crystal, system, theory, remark, result
gaseous GaCl2(iPr-amd), "name: dichloro(N,N'-diisopropylacetamidinato)gallium", r2SCAN-D4//ωB97X-D3(BJ), not checked against measurements, vertical ionization energy 8.04 eV; adiabatic ionization energy 7.73 eV; adiabatic electron affinity 0.41 eV; anion vertical detachment energy 2.18 eV
gaseous IrCp(vtms), name: (cyclopentadienyl)(vinyltrimethylsilane)iridium, PBE0-D3(BJ)//ωB97X-D3(BJ), not checked against measurements, vertical ionization energy 6.44 eV; adiabatic ionization energy 6.21 eV; adiabatic electron affinity (the anion is rearranged) 0.82 eV; anion vertical detachment energy (the anion is rearranged) 1.33 eV
gaseous Fe(iPr-amd)2, "name: bis(N,N'-diisopropylacetamidinato)iron", PBE0-D3(BJ)//ωB97X-D3(BJ), not checked against measurements, vertical ionization energy 6.00 eV; adiabatic ionization energy 5.78 eV
gaseous SeMe(OSiMe3), name: methyl(trimethylsiloxo)selenium, ωB97M-V//ωB97X-D3(BJ), not checked against measurements, vertical ionization energy 8.23 eV; adiabatic ionization energy 7.70 eV; adiabatic electron affinity 0.72 eV; anion vertical detachment energy 2.70 eV
gaseous V(NMe2)2, name: bis(dimethylamido)vanadium, CCSD(T)//ωB97X-D3(BJ), not checked against measurements; spin-contaminated, vertical ionization energy 6.47 eV
gaseous AuCl(PMe3), name: chloro(trimethylphosphine)gold, CCSD(T)//ωB97X-D3(BJ), not checked against measurements, vertical ionization energy 9.11 eV; adiabatic ionization energy 9.00 eV
gaseous Zr(NMe2)3(SMe), name: tris(dimethylamido)(methanethiolato)zirconium, ωB97M-V//ωB97X-D3(BJ), not checked against measurements, vertical ionization energy 7.85 eV; adiabatic ionization energy 7.13 eV; adiabatic electron affinity 0.03 eV; anion vertical detachment energy 0.49 eV
gaseous AsMe2(SiMe3), name: dimethyl(trimethylsilyl)arsine, B2GP-PLYP-D3(BJ)//ωB97X-D3(BJ), not checked against measurements, vertical ionization energy 7.99 eV; adiabatic ionization energy 7.28 eV
gaseous MoCp(NO), name: (cyclopentadienyl)(nitrosyl)molybdenum, CCSD(T)//ωB97X-D3(BJ), not checked against measurements; a ground state's spin is unsure, vertical ionization energy 6.74 eV; adiabatic ionization energy 6.48 eV; vertical electron affinity 1.23 eV; adiabatic electron affinity 1.46 eV
gaseous Se(OH)(OtBu), name: (tert-butoxo)(hydroxo)selenium, PBE0-D3(BJ)//ωB97X-D3(BJ), not checked against measurements, vertical ionization energy 8.43 eV; adiabatic ionization energy 7.95 eV; adiabatic electron affinity 0.78 eV; anion vertical detachment energy 2.64 eV
gaseous TeCl(OSiMe3), name: chloro(trimethylsiloxo)tellurium, r2SCAN-D4//ωB97X-D3(BJ), not checked against measurements, vertical ionization energy 8.02 eV; adiabatic ionization energy 7.75 eV; vertical electron affinity 0.55 eV; adiabatic electron affinity 2.26 eV; anion vertical detachment energy 3.25 eV
gaseous AlMe2(acac), name: (acetylacetonato)dimethylaluminium, CCSD(T)//ωB97X-D3(BJ), not checked against measurements, vertical ionization energy 8.79 eV; adiabatic ionization energy 8.10 eV; vertical electron affinity 0.29 eV
gaseous YPhCl2, name: dichloro(phenyl)yttrium, r2SCAN-D4//ωB97X-D3(BJ), not checked against measurements, vertical ionization energy 8.90 eV; adiabatic ionization energy (the cation is rearranged) 7.60 eV; vertical electron affinity 1.04 eV; adiabatic electron affinity (the anion is rearranged) 1.29 eV; anion vertical detachment energy (the anion is rearranged) 1.49 eV
gaseous CoF(iPr-amd), "name: (N,N'-diisopropylacetamidinato)fluorocobalt", r2SCAN-D4//ωB97X-D3(BJ), "not checked against measurements; not a one-electron transition, so may not be a spectrum's first strong band", vertical ionization energy 7.41 eV
gaseous Co(CO)2(NO)(NCMe), name: (acetonitrile)dicarbonyl(nitrosyl)cobalt, B2GP-PLYP-D3(BJ)//ωB97X-D3(BJ), not checked against measurements; an electronic state is unsure, vertical ionization energy 7.76 eV
gaseous Co(CO)(NO)(py), name: carbonyl(nitrosyl)(pyridine)cobalt, r2SCAN-D4//ωB97X-D3(BJ), not checked against measurements, vertical ionization energy 6.65 eV; adiabatic ionization energy 6.71 eV; vertical electron affinity 1.02 eV; adiabatic electron affinity 1.33 eV; anion vertical detachment energy 1.40 eV
gaseous Ir(allyl)(CO)2, name: (allyl)dicarbonyliridium, CCSD(T)//ωB97X-D3(BJ), not checked against measurements, vertical ionization energy 8.27 eV; adiabatic ionization energy 8.13 eV; vertical electron affinity 0.29 eV; adiabatic electron affinity 0.62 eV; anion vertical detachment energy 0.84 eV
gaseous TaCl4(Me-amd), "name: tetrachloro(N,N'-dimethylacetamidinato)tantalum", ωB97M-V//ωB97X-D3(BJ), not checked against measurements, vertical ionization energy 8.82 eV; adiabatic ionization energy 8.28 eV; vertical electron affinity 1.76 eV; adiabatic electron affinity 2.03 eV; anion vertical detachment energy 2.26 eV
gaseous Ni(allyl)2, name: bis(allyl)nickel, CCSD(T)//ωB97X-D3(BJ), not checked against measurements, vertical ionization energy 7.68 eV; adiabatic ionization energy 7.62 eV; adiabatic electron affinity -0.18 eV; anion vertical detachment energy 0.84 eV
gaseous NbF5(SMe2), name: (dimethyl sulfide)pentafluoroniobium, PBE0-D3(BJ)//ωB97X-D3(BJ), not checked against measurements, vertical ionization energy 10.28 eV; adiabatic ionization energy (the cation is in loosely held pieces) 8.97 eV; vertical electron affinity 0.74 eV; adiabatic electron affinity 1.44 eV; anion vertical detachment energy 2.07 eV
gaseous RhCp(vtms), name: (cyclopentadienyl)(vinyltrimethylsilane)rhodium, ωB97M-V//ωB97X-D3(BJ), not checked against measurements, vertical ionization energy 6.59 eV; adiabatic ionization energy 6.27 eV; adiabatic electron affinity (the anion is rearranged) 1.05 eV; anion vertical detachment energy (the anion is rearranged) 1.74 eV
gaseous TaF4(NiPr2), name: (diisopropylamido)tetrafluorotantalum, B2GP-PLYP-D3(BJ)//ωB97X-D3(BJ), not checked against measurements, vertical ionization energy 9.57 eV; vertical electron affinity -0.08 eV; adiabatic electron affinity 0.63 eV; anion vertical detachment energy 1.33 eV
gaseous Zr(SiH3)(NMe2)3, name: tris(dimethylamido)(silyl)zirconium, B2GP-PLYP-D3(BJ)//ωB97X-D3(BJ), not checked against measurements, vertical ionization energy 7.77 eV; adiabatic ionization energy 7.10 eV; adiabatic electron affinity -0.03 eV; anion vertical detachment energy 0.48 eV
gaseous WOCl4(OH2), name: aquatetrachlorooxotungsten, CCSD(T)//ωB97X-D3(BJ), not checked against measurements, vertical ionization energy 10.80 eV; adiabatic ionization energy 9.99 eV; vertical electron affinity 3.18 eV; adiabatic electron affinity 3.52 eV; anion vertical detachment energy 3.77 eV